formula; symmetry; system; theory; remark; result
β-Si3N4; P6_3/m; Er_{Si}; r²SCAN with HSE06 band edges; this method missed its lab check on levels; "zero-phonon line energy E_ZPL for capture of an electron by the defect with charge 0 4.96 eV; Franck-Condon shift dFC for capture of an electron by a center of charge 0 2.16 eV; emission FWHM at 300 K for electron capture in charge state 0 0.94 eV"
clean m-HfO2(001); -; "O atom (bonded to H and C, and to Hf of the surface; donating an H bond to O) of intact adsorbed acetylacetone (enol), adsorbed at a surface density of 0.95 × 10¹⁴ per cm²"; HSE06 ΔSCF on r²SCAN+rVV10 geometries; "not checked against measurements; the surface is metastable, as it has a lower form; at best metastable, as a reacted form is lower; a bond of the surface opens"; core-level O 1s binding-energy shift (relative to O bonded to H and C in gaseous Hacac) -0.18 eV
amorphous Ga2O3; -; "O atom (bonded to 3 Ga; 3.43 Å from the defect) at an O vacancy (charge 0; the missing O was bonded to 3 Ga; nearest metals Ga at 1.5 Å, Ga at 1.7 Å, Ga at 2.0 Å, Ga at 2.8 Å and Ga at 3.1 Å)"; r²SCAN; "such values missed their lab check; a learned potential made the glass"; "C_Q(¹⁷O) 6.26 MHz; EFG asymmetry parameter η 0.81"
gaseous Si(NMe2)(OH); -; name: (dimethylamido)(hydroxo)silicon; PBE0-D3(BJ)//ωB97X-D3(BJ); not checked against measurements; "VIE 8.59 eV; adiabatic ionization potential 8.11 eV"
Cl-terminated Si(001)-(2×1) except at the reaction site; -; reaction GeH4(g) → GeH3* + H* (dissociative adsorption) at the two atoms of one dimer (bare Si and bare Si), lateral cell area of 2.36 nm²; HSE06-D3(BJ)//r²SCAN+rVV10; not checked against measurements; "binding energy before reaction (negative if bound) -0.73 eV; energy of the product relative to the separated reactants -2.64 eV"
Q³ α-cristobalite SiO2(101) surface (4.9 SiOH nm⁻²); -; "band of the Si-O stretch of OH bonded to Si (mixed with the motion of the slab's own bonds; bend of OH bonded to Si; one mode per cell) at the reacting site before the step O-HfCl3* + H2S → O-HfCl2(SH)* + HCl (earlier: HfCl4 binds at O-H and loses Cl as HCl), A_cell = 1.6 nm²"; r²SCAN+rVV10; not checked against measurements; IR intensity per cell with the field normal to the surface 10 km/mol
hafnon (HfSiO4); -; V_{Hf}, M_tot = 1 μ_B at q = -1, M_tot = 0 μ_B at q = -2; HSE; "one charge is never the lowest (negative U); the carrier changes its orbital on the way; from an extrapolated curve; such barriers missed their lab check, and real ones can be far lower"; classical hole trapping barrier from configuration-coordinate potential energy curves, defect charge -2 before capture 0.04 eV
Ru(0001), with a quarter layer of O in hcp hollows (2×2); -; Ru atom (bonded to 7 C, and to 3 Ru of the surface) of intact adsorbed tricarbonyl(2,3-dimethylbutadiene)ruthenium, coverage 0.99 per nm²; r²SCAN ΔSCF on r²SCAN+rVV10 geometries; "its lab check passed, but had no case like this; at best metastable, as a reacted form is lower; less sure for a transition metal in a compound"; "Fermi-referenced Ru 3d5/2 XPS binding energy calibrated to a single measured peak 280.73 eV; Ru 3d5/2 binding energy shift relative to the substrate peak 0.73 eV; initial-state component of the Ru 3d5/2 binding energy shift with respect to the substrate line 0.22 eV; final-state relaxation term in BE(Ru 3d5/2) − BE(substrate Ru 3d5/2) 0.51 eV"
a free-standing (110) film of 6 cation layers cut from tetragonal (P42/nmc) Hf0.5Zr0.5O2; -; indexed on a 3.6 × 3.6 × 5.2 Å cell, Hf and Zr in alternate planes, with 2 × (O replaced by 2 F) on each face per 26 Å² cell; r²SCAN+rVV10; "not checked against measurements; it may have no barrier to the lower form; only metastable"; "average nearest-neighbour bond length in cation plane 1 counted inwards from the surface (mean of upper and lower faces) 2.094 Å; average nearest-neighbour bond length in cation plane 2 counted inwards from the surface (mean of upper and lower faces) 2.136 Å; average nearest-neighbour bond length in cation plane 3 counted inwards from the surface (mean of upper and lower faces) 2.150 Å"
3C-SiC; -; P_{Si}, q = +1, without phonon-carrier scattering; HSE06 (partly with r²SCAN force constants) + T-matrix and Boltzmann transport; "the same calculation in r2SCAN missed its lab check on dopants that give free carriers; the defect's scattering is probably a little low"; "κL at 300 K with 1 × 10¹⁷ defects/cm³ 541 W/m·K; lattice component of the thermal conductivity at 300 K with 1 × 10¹⁸ defects per cm³ 541 W/m·K; 300 K lattice thermal conductivity at a defect density of 1E19 cm-3 538 W/m·K; kph (300 K, defect conc. 1e20 cm⁻³) 513 W/m·K; phononic thermal conductivity at 300 K with 1 × 10²¹ defects per cubic centimetre 393 W/m·K"
amorphous InGaZnO4; -; "Ga atom (neighbours O at 1.79, 1.89 and 1.96 Å; H at 1.61 Å; nearest metal Zn at 2.68 Å; 1.61 Å from the defect) at interstitial H (charge -1; as H on metal; nearest metals Ga at 1.6 Å, Zn at 1.7 Å, In at 2.9 Å, Zn at 3.0 Å and Zn at 3.5 Å)"; HSE06 ΔSCF on r²SCAN geometries; "not checked against measurements; a learned potential made the glass; usually not the lowest form at this charge; includes a lasting rearrangement of the glass; without the cell's charged background, about 0.2 eV higher per unit of positive charge"; ΔBE(Ga 2p) relative to the Ga mean in the defect-free film 0.50 eV
gaseous Ir(CO)(PF3)⁺; -; cation of: carbonyl(trifluorophosphine)iridium; ωB97M-V//ωB97X-D3(BJ); -; ground state multiplicity M 1
decomposition of chemisorbed or physisorbed CH3N to surface-bound CH2N and H on Al/Rh-terminated RhAl(110); -; -; r²SCAN+rVV10//rev-vdW-DF2; the same calculation in rev-vdW-DF2 missed its lab check; activation energy from the adsorbed reactant 0.79 eV
Pca2₁ Hf0.5Zr0.5O2 with 6.25% Ce on the cation sites; -; (001) layer biaxially strained by -2%, one Hf15Zr15Ce2O64 quasirandom cell, no configurational averaging; r²SCAN+rVV10; -; "mean Bader charge on Ce atoms 2.41 e; mean Bader charge on Hf atoms 2.72 e; mean Bader charge on Zr atoms 2.69 e; mean Bader charge on O atoms -1.34 e"
cubic TiC; Fm-3m; vacancy-assisted ruthenium migration, occupying the Ti lattice site, associated with a missing Ti atom; HSE06 on r²SCAN geometries; "not checked against measurements; an upper bound; a lower path may be missing; a hybrid on so coarse a k-mesh is unreliable in a metal; activation energies built on it missed their lab check"; migration barrier in all three dimensions 5.64 eV
amorphous Ga-Zn oxide (Ga:Zn = 5:1); -; "Ga atom (bonded to 5 O; 3.82 Å from the defect) at interstitial H (charge -1; as a hydroxyl; nearest metals Ga at 2.4 Å, Ga at 2.4 Å, Zn at 2.9 Å, Ga at 2.9 Å and Ga at 3.3 Å)"; r²SCAN; "such values missed their lab check; a learned potential made the glass; metals trap two of the electrons, and in HSE06 such forms are almost never as stable as charge +1"; "⁷¹Ga C_Q 10.3 MHz; EFG asymmetry parameter η 0.18"
gas-phase reaction SiCl(OMe)3 → SiCl(OMe)2 + OMe; -; -; PBE0-D3(BJ); not checked against measurements; "bond dissociation enthalpy at 298 K 478.9 kJ/mol; ΔrS(298 K, 1 bar) 186 J/(mol K)"
reaction Mo(PhEt)2* → Mo(cyclo[C(CHCH3)CHCHCHCHCH])(PhEt)* + H* on Mo(110); -; PhEt: ethylbenzene; RPBE//rev-vdW-DF2; the reactant is unbound in this method, so this means little; activation energy from the adsorbed reactant 0.46 eV
tmeda adsorbed on Ni/Si-terminated NiSi(111); -; tmeda: tetramethylethylenediamine; r²SCAN+rVV10//rev-vdW-DF2; the same calculation in rev-vdW-DF2 missed its lab check on binding energies; "adsorption Gibbs free energy ΔG_ads(T, p) at T = 200 °C and p = 10 Pa, harmonic approximation -0.41 eV; adsorption Gibbs free energy ΔG_ads(T, p) at T = 300 °C and p = 10 Pa, harmonic approximation -0.10 eV; adsorption Gibbs free energy ΔG_ads(T, p) at T = 400 °C and p = 10 Pa, harmonic approximation 0.20 eV"
isolated neutral Se–Mo atom pair; -; lowest-energy electronic solution found, head-on encounter, energy as ECM; scalar-relativistic LDA; not checked against measurements; "classical turning point at 1 eV 1.729 Å; classical turning point at 3 eV 1.676 Å; classical turning point at 10 eV 1.551 Å; classical turning point at 30 eV 1.370 Å; classical turning point at 100 eV 1.114 Å; classical turning point at 300 eV 0.867 Å"
ZrO2 in the polar orthorhombic Pca2_1 structure with Ca replacing 3.12% of the cations and O vacancies on 1.56% (compensating) and 1.56% (uncompensated) of the O sites; -; fully relaxed (zero stress), one Zr31CaO62 SQS realization, single ferroelectric domain, Voigt axes 1 ∥ long lattice vector and 3 ∥ P counted from fluorite; r²SCAN; not checked against measurements; "C44 79 GPa; C55 74 GPa; C66 106 GPa"
decomposition of adsorbed SiI3OH to adsorbed SiI2OH and adsorbed I on the silicon-terminated (10-11) face of hexagonal MoSi2; -; -; RPBE//rev-vdW-DF2; the reactant is unbound in this method, so this means little; activation energy from the adsorbed reactant 0.90 eV
AlN(10-10) with NH2 on every surface Al and H on every surface N, one per atom; -; "reaction N-AlMe2* + NH3 → N-AlMe(NH2)* + CH4 (co-reactant's ligand exchange; following N-H* + AlMe3 → N-AlMe2* + CH4; the grafted Al is bonded to one N and one NH2 of the surface), lateral cell area of 0.93 nm²"; transition-state theory on HSE06-D3(BJ)//r²SCAN+rVV10; "r2SCAN+rVV10 missed its lab check on barriers; a higher saddle may lie on the way"; "base-10 logarithm of the rate constant (s⁻¹) at 300 °C, with the adsorbed state as the initial state -1.3; base-10 logarithm of the rate constant (s⁻¹) at 400 °C, with the adsorbed state as the initial state 0.8"
bare (100) surface of TiN; -; ordered monolayer of the phosphonic acid C10H6F17O3P (R-PO(OH)2 → RPO3* + H2, R = 1H,1H,2H,2H-perfluorodecyl), molecular coverage 3.74 nm⁻², 2 per periodic cell; optB88-vdW on rev-vdW-DF2 geometries; not checked against measurements; reaction energy per molecule relative to the uncoated surface and gas-phase molecules (negative = favorable) -4.36 eV